Crystal & Case & Functional & Remark & Core-level C 1s binding energy (from the vacuum level of the adsorbate-free surface, calibrated to one measured line) [eV] \\
\hline
am-SiO$_2$ with a surface OH concentration of 4.1 per nm² & C atom (in C16H41HfN4; bonded to 3 H and C; C-C 1.52 Å) of reacted Hf(NEt2)4 (turned into C16H41HfN4 (with H from the slab, on O)), at a coverage of 0.34/nm² & r2SCAN ΔSCF on r2SCAN+rVV10 geometries & its lab check passed, but had no case like this; one small patch, and a learned potential made the glass; the surface is metastable, as it has a lower form; other products may be lower & 289.19 \\